Q: What does ωB97M-V/SMD//B3LYP-D4 give for HF-assisted hydrolysis of the Si-Br bond of SiH2(SiH3)-Br (cluster model of halogen-etched Si) in water (3 further explicit waters, etchant at 1 mol/L, associative path) (remark: this method missed its lab check)?
A: The G_rel of the reactant complex (RC) at 25 °C, with the infinitely separated reactants set to zero is 27.4 kJ mol⁻¹, the Gibbs free energy change for forming the intermediate adduct from the separated reactants at 25 °C is 12.2 kJ mol⁻¹, the Gibbs free energy of TS2 (Si–Br bond cleavage with 2 H transfers) relative to the separated reactants at 25 °C is 17.2 kJ mol⁻¹ and the Gibbs energy ΔG of the post-reactive complex relative to the reactants at infinite separation (25 °C) is 0.2 kJ mol⁻¹.

Task: estimate the LC-ωPBE-D3(BJ)/SMD//B3LYP-D4 result for the aqueous cleavage of the Si-O bond of SiF2-O in the ring SiF2O(SiH2O)4 (a cluster model of SiO2) by acid hydrolysis with H3O⁺ (3 further explicit waters, etchant at 1 mol/L, associative path) (remark: this method missed its lab check; probably too high, as the hydronium must stay beside the bond).
Answer: G_rel of the reactant complex (RC) at 25 °C, with the infinitely separated reactants set to zero 39.1 kJ mol⁻¹, Gibbs energy of activation Δ‡G for TS1 measured from the isolated reactants (formation of the Si-O bond, 25 °C) 71.5 kJ mol⁻¹, Gibbs free energy at 25 °C of adduct intermediate Int1 referenced to the infinitely separated reactants 60.0 kJ mol⁻¹, relative Gibbs energy of TS2 (hydrogen transfer, 25 °C, separated reactants as zero) 70.5 kJ mol⁻¹, ΔG of the second intermediate vs. separated reactants (adduct, 25 °C) 70.4 kJ mol⁻¹ and ΔG(TS3, H transfer) vs. separated reactants at 25 °C 73.1 kJ mol⁻¹

Q: What does ωB97M-V/C-PCM//B3LYP-D4 give for the aqueous cleavage of the Si-Si bond of SiH2(SiH3)-SiH3 (a cluster model of silicon) by F⁻ (1 further explicit water, etchant at 1 mol/L, associative path) (remark: this method missed its lab check; with so few waters the separated reactants lie too high, so the etchant seems too reactive)?
A: The G_rel of the reactant complex (RC) at 25 °C, with the infinitely separated reactants set to zero is 19.9 kJ mol⁻¹, the Gibbs energy of activation Δ‡G for TS1 measured from the isolated reactants (formation of the Si-F bond, 25 °C) is 22.8 kJ mol⁻¹, the Gibbs free energy at 25 °C of adduct intermediate Int1 referenced to the infinitely separated reactants is 10.9 kJ mol⁻¹, the Gibbs energy change from the separated reactants to transition state 2 (Si–Si bond scission) at 25 °C is 52.3 kJ mol⁻¹, the G(INT2) − G(separated reactants) at 25 °C (bond broken, new group on the center) is 47.6 kJ mol⁻¹ and the G(Int3) − G(separated reactants) at 25 °C (Int3: bond cleaved, new group on the centre) is 44.1 kJ mol⁻¹.

Task: estimate the ωB97M-V/SMD//B3LYP-D4 result for the aqueous oxidation of the Si-C bond of Si(OSiH3)3-CH3 (a cluster model of a low-k organosilicate) by H2O2 (3 further explicit waters, etchant at 1 mol/L, multistep oxidation) (remark: this method missed its lab check).
Answer: G_rel of the reactant complex (RC) at 25 °C, with the infinitely separated reactants set to zero 34.2 kJ mol⁻¹, Gibbs free energy change for forming the intermediate adduct from the separated reactants at 25 °C 110.5 kJ mol⁻¹ and Gibbs energy ΔG of the post-reactive complex relative to the reactants at infinite separation (25 °C) -306.2 kJ mol⁻¹

Q: What does LC-ωPBE-D3(BJ)/SMD//B3LYP-D4 give for Si-Ge bond rupture by the HF2⁻ anion in aqueous media for the native-oxide-capped SiGe cluster model Si(OSiH3)(GeH3)2-GeH3 (3 further explicit waters, etchant at 1 mol/L, associative path) (remark: this method missed its lab check)?
A: The G_rel of the reactant complex (RC) at 25 °C, with the infinitely separated reactants set to zero is 34.5 kJ mol⁻¹, the G_rel of the 1st TS (Si–F formation with 2-fold H transfer, 25 °C, separated reactants as reference) is 50.4 kJ mol⁻¹, the Gibbs free energy at 25 °C of adduct intermediate Int1 referenced to the infinitely separated reactants is 50.0 kJ mol⁻¹, the G(INT2) − G(separated reactants) at 25 °C (bond broken, new group on the center) is 74.1 kJ mol⁻¹, the Gibbs free energy of TS3 (Si–F bond formation with H transfer) relative to the separated reactants at 25 °C is 85.6 kJ mol⁻¹ and the G(Int3) − G(separated reactants) at 25 °C (Int3: bond cleaved, new group on the centre) is 78.8 kJ mol⁻¹.

Q: What does LC-ωPBE-D3(BJ)/SMD//B3LYP-D4 give for the aqueous cleavage of the Si-As bond of SiH2(OH)-AsH2 (a cluster model of arsenic-doped silicon) by water (3 further explicit waters, in pure water, direct path with no adduct) (remark: this method missed its lab check)?
A: The G_rel of the reactant complex (RC) at 25 °C, with the infinitely separated reactants set to zero is 13.8 kJ mol⁻¹, the free energy of TS1 with respect to the isolated reactants at 25 °C (Si–O bond forming, Si–As bond breaking, hydrogen transfer) is 82.9 kJ mol⁻¹, the Gibbs free energy change from the separated reactants to the bond-cleaved intermediate bearing a new group on the central atom at 25 °C is 56.7 kJ mol⁻¹ and the Gibbs energy ΔG of the post-reactive complex relative to the reactants at infinite separation (25 °C) is -54.7 kJ mol⁻¹.

Task: estimate the PBE0-D3(BJ)/SMD//B3LYP-D4 result for the Al-O cleavage reaction in the wet etch of Al silicate by aqueous HF2⁻ (model cluster Al(OH)2(H2O)-OSi(OH)3) (3 further explicit waters, etchant at 1 mol/L, a path on which the metal first binds the new group) (remark: this method missed its lab check; includes the metal's uptake of water; the metal may hold too few waters; forms with a further bridge, which can be much lower, were left out).
Answer: G_rel of the reactant complex (RC) at 25 °C, with the infinitely separated reactants set to zero -21.6 kJ mol⁻¹, relative Gibbs energy of TS1 (Al-F bond forming and H transfer, 25 °C, separated reactants taken as zero) 4.8 kJ mol⁻¹, ΔG for forming the first intermediate, with the bond unbroken and a new non-water ligand on the metal, from the separate reactants at 25 °C -57.1 kJ mol⁻¹, free energy of the second transition state (formation of the Al–F bond) relative to the isolated reactants at 25 °C -26.4 kJ mol⁻¹, ΔG(IM2) relative to isolated reactants (bond unbroken, new metal-bound group other than H₂O, T = 25 °C) -87.3 kJ mol⁻¹ and free energy of the third transition state (3 hydrogen transfers) relative to the isolated reactants at 25 °C -30.1 kJ mol⁻¹

Task: estimate the PBE0-D3(BJ)/SMD//B3LYP-D4 result for the wet-etch step in which HF in water breaks the Si-N bond of the SiBN cluster model Si(NH2)3-NHBH2 (3 further explicit waters, etchant at 1 mol/L, associative path) (remark: this method missed its lab check).
Answer: G_rel of the reactant complex (RC) at 25 °C, with the infinitely separated reactants set to zero -2.8 kJ mol⁻¹, Gibbs energy of activation Δ‡G for TS1 measured from the isolated reactants (formation of the Si-F bond, 25 °C) 10.1 kJ mol⁻¹, Gibbs free energy at 25 °C of adduct intermediate Int1 referenced to the infinitely separated reactants -45.8 kJ mol⁻¹, G(TS2) − G(separated reactants) at 25 °C (TS2: Si–O formation + 2 H transfers) 22.8 kJ mol⁻¹, ΔG of the second intermediate vs. separated reactants (adduct, 25 °C) -54.1 kJ mol⁻¹ and free-energy change from the separated reactants to the third transition state at 25 °C (breaking of the Si-N bond and transfer of 2 H) 36.8 kJ mol⁻¹

Task: estimate the LC-ωPBE-D3(BJ)/SMD//B3LYP-D4 result for Si–Ge bond cleavage in SiH(GeH3)(OH)-GeH3 (a cluster model of SiGe) by HF2⁻ in aqueous solution (3 further explicit waters, etchant at 1 mol/L, associative path) (remark: this method missed its lab check).
Answer: G_rel of the reactant complex (RC) at 25 °C, with the infinitely separated reactants set to zero 19.8 kJ mol⁻¹, Gibbs energy of activation Δ‡G for TS1 measured from the isolated reactants (formation of the Si-F bond, 25 °C) 58.0 kJ mol⁻¹, Gibbs free energy at 25 °C of adduct intermediate Int1 referenced to the infinitely separated reactants 40.5 kJ mol⁻¹, ΔG(isolated reactants → transition state 2) for cleavage of the Si–Ge bond at 25 °C 69.9 kJ mol⁻¹, G(INT2) − G(separated reactants) at 25 °C (bond broken, new group on the center) 68.7 kJ mol⁻¹ and ΔG(isolated reactants → TS3) at 25 °C with the Si-F bond forming in TS3 75.2 kJ mol⁻¹

Task: estimate the ωB97M-V/C-PCM//B3LYP-D4 result for the Si–N scission reaction between F⁻ and a water-solvated silicon nitride cluster (Si(NH2)2(OH)-NHSiH3) (3 further explicit waters, etchant at 1 mol/L, associative path) (remark: this method missed its lab check).
Answer: G_rel of the reactant complex (RC) at 25 °C, with the infinitely separated reactants set to zero 28.7 kJ mol⁻¹, Gibbs energy of activation Δ‡G for TS1 measured from the isolated reactants (formation of the Si-F bond, 25 °C) 53.3 kJ mol⁻¹, Gibbs free energy at 25 °C of adduct intermediate Int1 referenced to the infinitely separated reactants 33.9 kJ mol⁻¹, relative Gibbs energy of TS2 (hydrogen transfer, 25 °C, separated reactants as zero) 74.9 kJ mol⁻¹, ΔG of the second intermediate vs. separated reactants (adduct, 25 °C) 69.0 kJ mol⁻¹ and ΔG(TS3, Si–N cleavage + H transfer) vs. separated reactants at 25 °C 70.3 kJ mol⁻¹

Task: estimate the LC-ωPBE-D3(BJ)/SMD//B3LYP-D4 result for the aqueous cleavage of the In-O bond of In(OH)2(H2O)-OZn(OH)(H2O)2 (a cluster model of an oxide of In, Ga, Zn or Sn, such as IGZO or ITO) by HF2⁻ (3 further explicit waters, etchant at 1 mol/L, a path on which the metal first binds the new group) (remark: this method missed its lab check; includes the metal's uptake of water; the metal may hold too few waters; forms with a further bridge, which can be much lower, were left out).
Answer: G_rel of the reactant complex (RC) at 25 °C, with the infinitely separated reactants set to zero -14.3 kJ mol⁻¹, Gibbs energy of activation Δ‡G for TS1 measured from the isolated reactants (formation of the In-F bond, 25 °C) 7.8 kJ mol⁻¹, ΔG for forming the first intermediate, with the bond unbroken and a new non-water ligand on the metal, from the separate reactants at 25 °C -30.3 kJ mol⁻¹, free energy of the second transition state (formation of the In–F bond) relative to the isolated reactants at 25 °C -8.6 kJ mol⁻¹, ΔG(IM2) relative to isolated reactants (bond unbroken, new metal-bound group other than H₂O, T = 25 °C) -40.2 kJ mol⁻¹ and free energy of the third transition state (2 hydrogen transfers) relative to the isolated reactants at 25 °C -10.3 kJ mol⁻¹

Q: What does ωB97M-V/C-PCM//B3LYP-D4 give for the aqueous cleavage of the Si-O bond of SiF3-OAs(OH)2 (a cluster model of arsenic-doped oxide) by HF (3 further explicit waters, etchant at 1 mol/L, associative path) (remark: this method missed its lab check)?
A: The G_rel of the reactant complex (RC) at 25 °C, with the infinitely separated reactants set to zero is 25.6 kJ mol⁻¹, the relative Gibbs energy of TS1 (Si-F bond forming and H transfer, 25 °C, separated reactants taken as zero) is 46.5 kJ mol⁻¹, the Gibbs free energy at 25 °C of adduct intermediate Int1 referenced to the infinitely separated reactants is -0.8 kJ mol⁻¹, the free energy of the second transition state (formation of the Si–O bond) relative to the isolated reactants at 25 °C is 28.0 kJ mol⁻¹, the ΔG of the second intermediate vs. separated reactants (adduct, 25 °C) is 17.9 kJ mol⁻¹ and the Gibbs free energy of the third intermediate (adduct) relative to the separated reactants at 25 °C is -4.0 kJ mol⁻¹.

Task: estimate the PBE0-D3(BJ)/SMD//B3LYP-D4 result for the aqueous cleavage of the Si-O bond of SiH2(OH)-OSiH3 (a cluster model of hydrogen silsesquioxane) by HF with H3O⁺ (3 further explicit waters, etchant at 1 mol/L, its parts already together, associative path) (remark: this method missed its lab check).
Answer: G_rel of the reactant complex (RC) at 25 °C, with the infinitely separated reactants set to zero 27.4 kJ mol⁻¹, G_rel of the 1st TS (Si–F formation with 3-fold H transfer, 25 °C, separated reactants as reference) 60.2 kJ mol⁻¹, Gibbs free energy at 25 °C of adduct intermediate Int1 referenced to the infinitely separated reactants 23.0 kJ mol⁻¹, ΔG of the second intermediate vs. separated reactants (adduct, 25 °C) 47.6 kJ mol⁻¹, Gibbs free energy of the third intermediate (adduct) relative to the separated reactants at 25 °C 30.5 kJ mol⁻¹ and Gibbs energy ΔG of the post-reactive complex relative to the reactants at infinite separation (25 °C) 16.2 kJ mol⁻¹

Q: What does PBE0-D3(BJ)/SMD//B3LYP-D4 give for SiGe cluster model Si(GeH3)3-H undergoing Si-H oxidation by aqueous HO2⁻ (3 further explicit waters, etchant at 1 mol/L, multistep oxidation) (remark: this method missed its lab check)?
A: The G_rel of the reactant complex (RC) at 25 °C, with the infinitely separated reactants set to zero is 19.9 kJ mol⁻¹, the Gibbs energy of activation Δ‡G for TS1 measured from the isolated reactants (formation of the Si-O bond, 25 °C) is 42.6 kJ mol⁻¹, the Gibbs free energy change for forming the intermediate adduct from the separated reactants at 25 °C is 23.0 kJ mol⁻¹, the TS2 free energy at 25 °C referenced to infinitely separated reactants (H-O bond making, Si-H and O-O bond breaking) is 79.2 kJ mol⁻¹ and the Gibbs energy ΔG of the post-reactive complex relative to the reactants at infinite separation (25 °C) is -407.0 kJ mol⁻¹.

Task: estimate the ωB97M-V/SMD//B3LYP-D4 result for hydrolytic Si–Ge cleavage facilitated by aqueous F⁻ in a Si(GeH3)(OH)2-GeH3 cluster representing SiGe (3 further explicit waters, etchant at 1 mol/L, direct path with no adduct) (remark: this method missed its lab check).
Answer: G_rel of the reactant complex (RC) at 25 °C, with the infinitely separated reactants set to zero 14.9 kJ mol⁻¹, free energy of TS1 with respect to the isolated reactants at 25 °C (Si–O bond forming, Si–Ge bond breaking, hydrogen transfer) 58.3 kJ mol⁻¹, Gibbs free energy change from the separated reactants to the bond-cleaved intermediate bearing a new group on the central atom at 25 °C 27.2 kJ mol⁻¹, relative Gibbs energy of TS2 (hydrogen transfer, 25 °C, separated reactants as zero) 30.1 kJ mol⁻¹ and Gibbs energy ΔG of the post-reactive complex relative to the reactants at infinite separation (25 °C) -86.2 kJ mol⁻¹

Q: What does ωB97M-V/SMD//B3LYP-D4 give for H2O2-induced Ge–Ge bond oxidation in a GeH(OH)2-GeH3 cluster modeling elemental Ge under aqueous conditions (3 further explicit waters, etchant at 1 mol/L, multistep oxidation) (remark: this method missed its lab check)?
A: The G_rel of the reactant complex (RC) at 25 °C, with the infinitely separated reactants set to zero is 20.1 kJ mol⁻¹, the Gibbs free energy change for forming the intermediate adduct from the separated reactants at 25 °C is 88.4 kJ mol⁻¹, the Gibbs energy at 25 °C of the 2nd TS (forming bond Ge–O, breaking bonds Ge–Ge and O–O) minus that of the separated reactants is 139.6 kJ mol⁻¹ and the Gibbs energy ΔG of the post-reactive complex relative to the reactants at infinite separation (25 °C) is -359.5 kJ mol⁻¹.